Calculated properties

At the HISS level, a vacant N site near the interface of Si3N4 on both polar faces of GaN (5.3 Å into amorphous Si3N4 from interface 2 (N face, (000-1), of GaN), site bonded to 3 Si) (remark: one site in one model; includes a wider rearrangement of the stack; the defect moves or rebonds away from this site; the same calculation in HSE06 missed its lab check) shows an Et − Ev (+1/0), GaN of 2.70 eV.

According to DFT-r2SCAN, interstitial H near the interface of Al2O3 on GaN(0001) (3.7 Å into the amorphous Al2O3 from interface 1, the Ga face, (0001), of GaN against Al2O3, bonded to 1 O at charge +1, bonded to 2 Al at charge -1) (remark: one site in one model; its depth differs with its charge; the same calculation in HSE06 missed its lab check) has an Et − Ev (+1/-1), GaN of 2.19 eV.

At the DFT-r2SCAN level, a dangling bond on an N atom bonded to three Ga, near the Al2SiO5–GaN(0001) interface (1.3 Å from the Al2SiO5/N-face GaN(000-1) interface (interface 2), on the GaN side) (remark: one site in one model; the same calculation in HSE06 failed its lab check on Si and SiC) shows an Et − Ev (0/-1), GaN of 0.82 eV.

According to DFT-r2SCAN, an N vacancy with added F near the interface of pseudomorphic Al0.25Ga0.75N on GaN(0001) (1.6 Å from the Al0.25Ga0.75N/Ga-face GaN(0001) interface (interface 1), on the GaN side) (remark: one site in one model; a metastable level in HSE06; the same calculation in HSE06 missed its lab check) has an Et − Ev (+2/+1), GaN of 2.29 eV and an Et − Ev (+1/0), GaN of 1.88 eV.

At the HISS level, interstitial H near the interface of SiO2 on GaN(1-100) (5.7 Å into the GaN from interface 1, bonded to 1 Ga + 1 N at charge +1, bonded to 3 Ga at charge -1) (remark: one site in one model; the same calculation in HSE06 missed its lab check) shows an Et − Ev (+1/-1), GaN of 3.22 eV.

According to DFT-HSE06, an H interstitial near the interface of pseudomorphic Al0.5Ga0.5N with GaN(0001) (2.4 Å into the Al0.5Ga0.5N from interface 1, the Ga face, (0001), of GaN against Al0.5Ga0.5N, bonded to 1 N at charge +1, bonded to 2 Al + 1 Ga at charge -1) (remark: one site in one model; one charge is only metastable; its depth differs with its charge; this method missed its lab check) has an Et − Ev (+1/0), GaN of 3.66 eV, an EC − Et (+1/0, GaN) of -0.45 eV, an Et − Ev (+1/0), Al0.5Ga0.5N of 3.96 eV and an EC − Et (+1/0, Al0.5Ga0.5N) of 0.18 eV.